Calculated properties

1. Ge1 Si1 Ti1 (Fdd2), (010) slab, 10.8 Å slab: LDA average DOS within approximately ±0.2 eV of the Fermi level 0.664 states/eV per atom
2. Li3Ti8O16 (P-4m2), neutral O vacancy (site 4 of 4), 27-atom cell, from the pure elements: MACE-MPA-0 (machine-learned potential) defect formation energy 5.84 eV